Simulation summary

Formula; Method; Remark; Minimum energy thermochemically required for the reaction at 0 K [eV]
electron-impact cracking of IF4 gas to IF3⁺ + F + 2e⁻; PBE0-D3(BJ)//ωB97X-D3(BJ); not checked against measurements; 12.94